Calculated properties

Within PBE+U, RbCr3F10 [Pmma] is found to have a formation energy of -2.95 eV/atom.